half-Heusler MgAuSn (space group F-43m) by PBEsol → density 8.54 g/cm³, formation energy ΔE$_{cp}$ relative to the most competing phases -68 meV/atom, N(E$_{F}$) 0.34 per eV per atom